With LDA, we obtain for the (10-10) facet of hexagonal MoP [P6_3/mmc, no. 194] (d_slab = 11.1 Å) a work function of 5.00 eV.

In experiments on CaS (Fm-3m), the band gap is 4.41 eV. With r2SCAN, we obtain for rock-salt CaS [Fm-3m, no. 225] a calculated widest gap near the Fermi level of 2.832 eV and a calculated gap between filled and empty levels of 2.832 eV.